| compound | space group | case | method | E_vac − E_F [eV] |
|---|---|---|---|---|
| ZrAuZn₂(1 0 0) surface | Cmcm | - | r2SCAN | 4.44 |
| Ru2TiGe | Fm-3m | (311) surface | r2SCAN | 3.62 |